formula, space group, system, theory, remark, result
monoclinic S2SeSn2Te, Cm, "2D form, 2 ML", LDA, doubtful, vacuum work function 5.64 eV
monoclinic Al3As7Ga4InSb, Pm, -, PET-OMat-S (machine-learned potential), -, volume 25.2 Å³ per atom
(11-20)-oriented hexagonal N2TiZr surface, P-6m2, 9.1 Å thick layer, PBEsol, -, specific surface energy 2.79 J m-2
(001)-oriented tetragonal HLi4N surface, I4_1/a, 12.3 Å thick layer, r2SCAN, -, conduction band minimum below the vacuum level 1.22 eV
trigonal Ni2PtSi6, P-3m1, -, PBE, -, mean density of states in a window of roughly ±0.2 eV centred on E_F 0.309 states/eV per atom
(11-20)-oriented trigonal CdHg2S3 surface, P3m1, 4.2 Å thick layer, LDA, doubtful: it includes the strain energy of another functional's geometry, specific surface energy 0.40 J m-2
(010)-oriented orthorhombic Cd2HgSTe2 surface, Imm2, 8.9 Å thick layer, WC, doubtful: it includes the strain energy of another functional's geometry, specific surface energy 0.22 J m-2
(110)-oriented orthorhombic F3FeNa surface, Cmcm, 9.0 Å thick layer, PBE, -, conduction band minimum below the vacuum level 3.78 eV
(010)-oriented FeB-type SiTi surface, Pnma, 5.5 Å thick layer, r2SCAN, -, specific surface energy 1.99 J m-2
WMoSeTe3, P3m1, "Bi substituting for Te (site 3 of 3), 1 in 12", PBE, doubtful: it includes the strain energy of another functional's geometry, energy of substitution 1.50 eV
trigonal PtSTe, P3m1, "neutral Pt-on-S antisite (Pt_S), 27-atom cell, μ_i = μ_i(pure element)", r2SCAN, doubtful: it includes the strain energy of another functional's geometry, defect formation enthalpy ΔH_f 0.02 eV
rhombohedral Al3Ga2N5, R-3m, "Mg at the Ga position (Mg_Ga), with 25% magnesium", PBE, -, a-axis lattice constant 2.935 angstrom; lattice constant c 36.27 angstrom; average distance from the dopant site to its 6 nearest neighbors 2.187 angstrom; relative variation of the volume per atom 0.772 %
Si3Ge3N8, R-3m, -, HSE06, -, calculated bandgap 3.03 eV
(001)-oriented rutile HfO2 surface, -, 8.0 Å thick layer, r2SCAN, -, valence band maximum below the vacuum level 5.39 eV
rock-salt HfC, Fm-3m, "W substituting for Hf, 1 in 16", PET-MAD-S 1.6 (machine-learned potential), -, energy of substitution 2.03 eV
W4CrMoN6, P1, -, PBE, -, calculated bandgap 0.00 eV
rhombohedral Ni2SiTeY2, R3m, -, PBEsol0, -, calculated largest eigenvalue gap in the neighborhood of the Fermi level 1.260 eV; calculated HOMO-LUMO energy gap ΔE_HL 1.260 eV
(111)-oriented cubic Al3Rh surface, Pm-3m, 6.7 Å thick layer, PBEsol, -, vacuum work function 4.46 eV
(001)-oriented B1 PSc surface, -, 8.0 Å thick layer, LDA, -, mean density of states in a window of roughly ±0.2 eV centred on E_F 0.148 states/eV per atom
(100)-oriented tetragonal Ga2Te5 surface, I4/m, 3.9 Å thick layer, PBE, -, vacuum work function 5.37 eV
MnP-type PdSi, Pnma, -, PBE, -, mean density of states in a window of roughly ±0.4 eV centred on E_F 0.280 states/eV per atom
(110)-oriented orthorhombic BaF4Zn surface, Cmc2_1, 4.0 Å thick layer, RPBE, -, conduction band minimum below the vacuum level 0.94 eV
(11-20)-oriented rhombohedral KO2Sc surface, R-3m, 8.0 Å thick layer, PBEsol, -, specific surface energy 1.11 J m-2
tetragonal HfN2Zr, P4/mmm, -, TPSS, -, mean density of states in a window of roughly ±0.4 eV centred on E_F 0.306 states/eV per atom
orthorhombic AgBiCl2O, Cmcm, "2D form, number of layers: 1", LDA, -, calculated bandgap 0.52 eV
rhombohedral SSeW, R3m, "2D form, 2 ML", HSE06@PBE, doubtful, valence band maximum below the vacuum level 4.52 eV
Heusler AlNbRu2, -, -, PBE, -, formation enthalpy -0.64 eV per atom
monoclinic N4Si2Zr, Pm, -, PBE, -, a-axis lattice constant 7.856 angstrom; unit cell dimension b 3.087 angstrom; lattice constant c 7.864 angstrom; cell angle beta (conventional cell) 114.1 °
(10-10)-oriented hexagonal HgS surface, P6_3mc, 3.6 Å thick layer, PBE, doubtful: it includes the strain energy of another functional's geometry, specific surface energy 0.13 J m-2
(100)-oriented orthorhombic GeNi surface, Pnma, 8.0 Å thick layer, r2SCAN, -, mean density of states in a window of roughly ±0.2 eV centred on E_F 0.550 states/eV per atom
tetragonal Si2W, -, "Mo at the W position (Mo_W), 1-in-9 doping, with -2.4% equibiaxial strain parallel to (001)", PBE, -, energy of substitution -0.52 eV
β-Ge3N4, -, -, PBE, -, volume 12.7 Å³ per atom